| formula | symmetry | functional | remark | energy of mixing from LaF3 and LaH3 in the P63/mmc structure [meV/atom] |
|---|---|---|---|---|
| LaH2F | P63mc | DFT (LDA) | doubtful: it includes the strain energy of another functional's geometry | 32.95 |